DFT results

At the r²SCAN+rVV10 level, SnS-type Janus monolayer Pb2SSe having Pb–S atoms on the top face and Pb–Se atoms on the bottom face (energy-minimized from a polar starting model) (remark: not checked against measurements) shows a lattice constant along the armchair axis of 4.316 Å, a lattice constant along the zigzag axis of 4.281 Å, a thickness between its outer atomic planes of 2.85 Å, a polar displacement of the metals along the armchair axis of 0.126 Å, an in-plane 2D polarization of 97 pC/m and an electrostatic potential step (vacuum above minus below) of 0.093 V.
At the r²SCAN ΔSCF on r²SCAN+rVV10 geometries level, a surface Ti atom (bonded to 5 N, and to Cl of the adsorbate; level with the adsorbate-free surface's top heavy atom; one of 4 alike) beside the adsorbed product of the step TaCl5 → TaCl4* + Cl* on bare TiN(100) (coverage 0.86 per nm²) (remark: its lab check passed, but had no case like this; the product may have lower forms) shows a core-level Ti 2p3/2 binding-energy shift (relative to the substrate's own line) of 0.09 eV, an initial-state part of the Ti 2p3/2 shift (relative to the substrate's own line) of 0.15 eV and a final-state (screening) part of the Ti 2p3/2 shift (relative to the substrate's own line) of -0.06 eV.
According to r²SCAN ΔSCF on HSE06 geometries, an N atom (bonded to 3 Ga at 1.84 to 1.85 Å; 0.0 Å from the defect's centre; 1.0 Å into the Al0.25Ga0.75N from the interface at the N face (000-1) of Al0.25Ga0.75N) at an N dangling bond (backed by three Ga) (charge -1; 1.0 Å into the Al0.25Ga0.75N from the interface at the N face (000-1) of Al0.25Ga0.75N) in a stack of Si3N4/Al0.25Ga0.75N stack with interfaces on the polar Al0.25Ga0.75N faces (remark: atoms' shifts narrowly missed their lab check; one small model of the interface) has a core-level N 1s binding-energy shift (relative to the same atom without the defect) of -2.40 eV.
At the DD-PBE0 level, interstitial H in amorphous In-Ta oxide (In:Ta = 5:1) (remark: a learned potential made the glass; not checked against measurements; some of its traps are shallow in r2SCAN, and may ionise in a larger cell) shows a standard deviation over sites of the energy as a hydroxyl beside two trapped electrons less that as a hydride (charge -1) of 0.44 eV.
According to r²SCAN on HSE06 geometries, a Mn(Hf) center in zircon-type hafnium orthosilicate (charge -1, spin 2, about C2v symmetry, nucleus: Hf with 8 O at 2.01 to 2.28 Å, 3.64 Å from the atom with the most spin, mean of 2 alike) has a net spin on the atom (in its Voronoi cell) of 0.003 electrons.
According to RPBE//rev-vdW-DF2, Mo(N(CH3)2)4(NH2)(ads) → Mo(N(CH3)2)4(ads) + NH2(ads) on the Mo/N-terminated β-Mo2N(001) surface has an activation barrier from the adsorbed reactant of 0.90 eV.
At the GGA-PBEsol level, Ca(i) diffusion in zincblende indium(III) phosphide [F-43m, #216] (path: the lowest for long-range travel, charge +2) (remark: a rival form or path lies close; the same calculation in r2SCAN missed its lab check) shows a migration volume (positive if pressure raises the barrier) of 3.0 Å³, a slope of the migration barrier with tensile biaxial strain in the (001) plane of -11 meV/%, a slope of the migration barrier with tensile strain under uniaxial stress along [110] (minimum over orientations) of -40 meV/% and a slope of the migration barrier with tensile strain under uniaxial stress along [110] (maximum over orientations) of 29 meV/%.
According to r²SCAN+rVV10, a gain peak (mostly the up-and-down vibration of H bonded to three Mo) in the infrared difference spectrum (after less before, reacting groups only, field normal to the surface, 20 cm-1 line width) of the step OH* → O* + H* (earlier: OH is adsorbed alone) on clean Mo(110) surface (slab model with a cell area of 1.1 nm²) (remark: not checked against measurements; the product may have lower forms) has an infrared intensity gained (per cell, as that of one line of the same height) of 1.1 km/mol.
At the r²SCAN+rVV10//rev-vdW-DF2 level, I_ad on the Si-terminated CoSi2(111) slab already bearing 3.6 CO adsorbates per nm² (periodic surface cell of 1.12 square nanometres) (remark: the same calculation in rev-vdW-DF2 missed its lab check on clean surfaces) shows an adsorption energy (negative if bound) of -2.43 eV and a change in adsorption energy from the clean surface (positive if weaker) of 0.20 eV.
According to RPBE on r²SCAN geometries, substitutional W solute on the Au site at a coherent (111) twin boundary in gold (Au) [Fm-3m, #225] (remark: not checked against measurements) has a segregation energy (on the site nearest the fault plane, negative if bound) of 0.076 eV and a segregation energy (on the lowest site near the fault, negative if bound) of 0.035 eV.
According to PBEsol on rescaled r²SCAN geometries, a freestanding NW (wire axis ∥ [111], D = 0.61 nm) of tantalum monocarbide (TaC) [Fm-3m, #225] (wire stoichiometry Ta10C10, 20 atoms in the 1D unit cell, temperature 300 K, axial current flow) (remark: not checked against measurements) has a ballistic conductance (Fermi level shifted by -0.2 eV) of 0.847 G₀, a ballistic conductance (Fermi level shifted by -0.1 eV) of 1.32 G₀, a ballistic conductance (Fermi level shifted by +0.1 eV) of 1.23 G₀ and a ballistic conductance (Fermi level shifted by +0.2 eV) of 1.83 G₀.
According to r²SCAN, interstitial H near the interface of amorphous Al2O3 on bixbyite In2O3(001) (2.1 Å into the bixbyite In2O3 from interface 1, bonded to 1 O at charge +1, bonded to 1 In at charge -1, Fermi level at the VBM of bixbyite In2O3, against H2 molecules) (remark: one site in one model; not converged with the cell's size; not checked against measurements) has a formation energy (charge -1) of 3.89 eV.
At the HSE level, a Hf(Mg) center in ordered Mg0.25Zn0.75Se [P-43m, #215] (alloy with an ordered atomic arrangement) shows an emission width at 300 K (hole capture at charge +1) of 0.32 eV.
According to RPBE//r²SCAN+rVV10, the removal of one surface atom as GaCl3(g) on GaN(10-10) passivated by one NH2 on each outermost Ga and one H on each outermost N, after replacing 4.1 NH2 per nm² by Cl (in-plane supercell area: 0.99 nm2) (remark: not checked against measurements; an upper bound) has a removal energy (at the easiest site found, with any ligands taken from the surface) of 7.08 eV.
At the HISS level, the (Si(Ge)–Vac(Ge)) defect complex in alpha-germanium (total magnetization (μB): 0 for q = 0, 1 for q = -1, metastable minimum for q = -1) (remark: the spin is unsure; a lower electronic state was found; the pair isn't bound at some charges; such values missed their lab check) shows an emission width at 0 K (electron capture at charge 0) of 0.09 eV and an emission width at 0 K (hole capture at charge -1) of 0.06 eV.
At the PBEsol on HSE06 geometries level, the (Ca(Hf)–W(Hf)) defect complex in monoclinic hafnium dioxide [P21/c, #14] (charge +1, spin 1/2, about C1 symmetry, nucleus: Hf with 7 O at 2.04 to 2.20 Å, 2.09 Å from the atom with the most spin) (remark: this charge is never the stable one; the isotropic part lacks core polarization) shows an isotropic ¹⁷⁷Hf hyperfine coupling a of -16.5 MHz and an axial ¹⁷⁷Hf hyperfine coupling b (A∥ = a + 2b) of -0.45 MHz.
At the rev-vdW-DF2 level, the band of the symmetric C-H stretch of CH3 bonded to C (one mode per cell) at the reacting site after the step O-H* + O-Si(nPr)Cl2* → (O)2Si(nPr)Cl* + HCl (earlier: Si(nPr)Cl3 binds at O-H and loses Cl as HCl) on amorphous SiO2 with 4.1 OH/nm² (slab model with a cell area of 1.5 nm²) (remark: one small patch, and a learned potential made the glass; the product may have lower forms) shows a mean length of the stretching bonds of 1.102 Å.
According to PBEsol ΔSCF on r²SCAN+rVV10 geometries, a surface O atom (bonded to H and 3 Cu; donating an H bond to O; 0.4 Å below the adsorbate-free surface's top heavy atom) beside reacted 2,2,6,6-tetramethyl-3,5-heptanedione (enol) (split into C11H19O2 (on Cu) and H (on O)) on bare Cu2O(111) (coverage 0.81 per nm²) (remark: its lab check passed, but had no case like this; another termination may be more stable; the surface is metastable, as it has a lower form; includes a rearrangement of the slab; other products may be lower) has a core-level O 1s binding energy (from the vacuum level of the adsorbate-free surface, calibrated to one measured line) of 537.76 eV and a core-level O 1s binding-energy shift (relative to the substrate's own line) of 1.75 eV.
At the PBEsol ΔSCF on r²SCAN+rVV10 geometries level, a C atom (bonded to 2 H and 2 C; one of 2 alike) of intact adsorbed BuOH on hydroxylated anatase TiO2(001) slab with 4.7 terminally bound OH per nm² of surface (adsorption density 0.78 nm⁻²) (remark: the real surface's full reconstruction is left out) shows a core-level C 1s binding energy (from the vacuum level of the adsorbate-free surface, calibrated to one measured line) of 290.32 eV.
According to HSE06+D3(BJ), interstitial hydrogen close to the interface of a-Al2O3 on 1L WSe2 (on the a-Al2O3 side, 4.8 Å from interface 1, bonds: 1 O at charge +1, 2 Al at charge -1) (remark: one site in one model; shallow levels aren't counted; includes a wider rearrangement of the stack; its depth differs with its charge) has a stable charge with the Fermi level at the VBM of monolayer WSe2 of 1 e and a stable charge with the Fermi level at the CBM of monolayer WSe2 of -1 e.
According to RPBE, Cr on Ag's site next to a vacancy of Ag in Ag [Fm-3m] (in the lowest form on its migration path) (remark: a rival form or path lies close; the same calculation in PBEsol missed its lab check) has a lowest principal value of the elastic dipole (positive if it expands the crystal) of -2.9 eV, a middle principal value of the elastic dipole (positive if it expands the crystal) of -2.8 eV and a highest principal value of the elastic dipole (positive if it expands the crystal) of -2.8 eV.
According to ωB97M-V/SMD//B3LYP-D4, the aqueous cleavage of the Ta-N bond of TaO(OH)2-NHTaO(OH)2 (a cluster model of the oxidised surface of a nitride of Ta) by H2O2 (keeping its O-O bond) (3 further explicit waters, etchant at 1 mol/L, a path on which the metal first binds the new group) (remark: this method missed its lab check; the metal has fewer neighbors than in many solids, so may react far more easily than its film; the metal may hold too few waters; ωB97M-V's barriers on metals are below measured ones; forms with a further bridge, which can be much lower, were left out) has a Gibbs energy barrier at 25 °C (largest rise from the reactants or any minimum reached first) of 43.0 kJ/mol and a log10 of the Eyring rate per bond in s⁻¹ (25 °C, 1 mol/L of etchant) of 5.3.
At the LC-ωPBE-D3(BJ)/SMD//B3LYP-D4 level, the reaction in water of the OH⁻ anion with the silicon nitride model compound Si(NH2)2(OH)-NHSiH3 to break the Si–N bond (1 M etchant, 6 more waters treated explicitly, associative channel) (remark: this method missed its lab check; the change with temperature is unreliable; ωB97M-V's Si-N barriers are far below those from measured etch rates) shows a log10 of the Eyring rate per bond in s⁻¹ (80 °C, 1 mol/L of etchant) of 3.4.
At the HSE level, the (Nb(Zr)–F(i)) defect complex in m-zirconium oxide (charge -2, spin 1, about C1 symmetry, nucleus: Zr with 7 O at 2.03 to 2.30 Å, 3.39 Å from the atom with the most spin) (remark: not checked against measurements; the sign means little, as η is near 1) shows a quadrupole coupling eQVzz/h of ⁹¹Zr of 34.4 MHz and a field-gradient asymmetry η of 0.93.